Task: estimate the rev-vdW-DF2 result for the reaction RhH(PF3)* → RhH* + PF3* on Si-terminated MnP-type RhSi(011) (axes b < a < c).
Answer: TS Rh···P distance (bond cleavage) 3.78 angstrom, ν‡ (magnitude of the imaginary frequency, fixed slab) 67 cm⁻¹, net atomic Bader charges summed over the adsorbate in the transition state -0.90 e and zero-point energy correction to the forward activation energy -0.05 eV

Task: estimate the rev-vdW-DF2 result for the dissociation of adsorbed RhCl(PF3) to adsorbed RhCl and PF3 on the Rh(111) surface with CO preadsorbed at a coverage of 4.0 nm⁻² (slab area 1.01 × 10⁻¹⁴ cm² per cell).
Answer: TS Rh···P distance (bond cleavage) 3.14 angstrom, ν‡ (magnitude of the imaginary frequency, fixed slab) 42 cm⁻¹, net atomic Bader charges summed over the adsorbate in the transition state -0.06 e and zero-point energy correction to the forward activation energy -0.01 eV